* Pt$_{3}$S$_{2}$Se$_{4}$ (#12): PET-OMAD-S (machine-learned potential) (remark: doubtful: it includes the strain energy of another functional's geometry) formation energy per atom -0.4 eV per atom
* ordered ScIn$_{0.5}$Ga$_{0.5}$Si$_{2}$O$_{7}$ (#5): WC (remark: doubtful: it includes the strain energy of another functional's geometry) formation energy per atom -2.8 eV per atom
* InScO$_{3}$ (#161): LDA formation energy per atom -3.0 eV per atom
* CuCo (#187): SevenNet-0 (machine-learned potential) formation energy per atom 0.1 eV per atom
* ZrTiSi2 (Pmn21): WC (remark: doubtful: it includes the strain energy of another functional's geometry) formation energy per atom -0.9 eV per atom
* ordered In$_{0.5}$Ga$_{0.5}$As$_{0.5}$Sb$_{0.5}$ (#160): SevenNet-0 (machine-learned potential) formation energy per atom -0.2 eV per atom
* CaIrS2O (Cmcm): SevenNet-l3i5 (machine-learned potential) formation energy per atom -1.0 eV per atom
* HfZr2N3 (P-3m1): PBE (remark: doubtful: it includes the strain energy of another functional's geometry) formation energy per atom -1.8 eV per atom
* NbAl$_{5}$C$_{6}$ (#12): MACE-MPA-0 (machine-learned potential) formation energy per atom 0.3 eV per atom
* AlInGa4N6 (Cmm2): PBEsol (remark: doubtful: it includes the strain energy of another functional's geometry) formation energy per atom -0.2 eV per atom
* PbSi$_{3}$Ge$_{4}$ (#215): PET-OMAD-S (machine-learned potential) formation energy per atom 0.1 eV per atom
* Sb2STe2 (C2/m), sheet, 1 layer: r2SCAN+D3(BJ) (remark: doubtful: it includes the strain energy of another functional's geometry) formation energy per atom -0.1 eV per atom